First-principles data

- CsH2I (Pmmn): PBEsol+D3(BJ) (remark: without LO-TO splitting) highest-frequency Γ mode without LO–TO splitting 4057 cm^-1
- NiPdGe (P-62m): MACE-MPA-0 (machine-learned potential) (remark: without LO-TO splitting) highest-frequency Γ mode without LO–TO splitting 261 cm^-1
- Y2CI2 (R-3m): rVV10 (remark: without LO-TO splitting) highest-frequency Γ mode without LO–TO splitting 451 cm^-1
- Ag7Au2 (P-62m): PET-OMat-S (machine-learned potential) (remark: without LO-TO splitting) highest-frequency Γ mode without LO–TO splitting 154 cm^-1